DFT results

Task: estimate the vdW-DF3-opt2 result for ordered HfS₀.₅SeTe₀.₅ in P3m1, No. 156.
Answer: E_f -1.3 eV/atom

Task: estimate the r2SCAN+D3(BJ) result for PbHfSe₃Te in P3m1, No. 156 (+1.6% equibiaxial strain in (0001)).
Answer: strain perpendicular to the (0001) plane -1.314 %